DFT results

CrB-type HfAl (temperature: 300, mass of: Al, mass: 90.0) was studied in Boltzmann equation in r2SCAN, with Al's mass set to 90 (remark: without scattering by electrons; metallic, and in good metals electrons carry most of the heat; the lattice part leaves out scattering by electrons, so may be too high), where its κ_L along b at room temperature (r2SCAN, phonon BTE, modified mass for one element) equals 5.77 W/(m·K) and its κ_ph ∥ c (300 K, phonon BTE, DFT-r2SCAN, modified mass for one element) equals 12.63 W/(m·K).